First-principles data

[BEEF-vdW] NiAuSn4 [P4/mmm] (remark: doubtful: it includes the strain energy of another functional's geometry): formation enthalpy = -0.07 eV atom⁻¹
[PET-OMat-S (machine-learned potential)] BeAg2SnTe2S2 [C2]: formation enthalpy = -0.30 eV atom⁻¹
[r²SCAN-L] TiPdNiSn [F-43m] (remark: doubtful: it includes the strain energy of another functional's geometry): formation enthalpy = -0.43 eV atom⁻¹
[MACE-MPA-0 (machine-learned potential)] CaPd12Sn3 [P4/mmm]: formation enthalpy = -0.51 eV atom⁻¹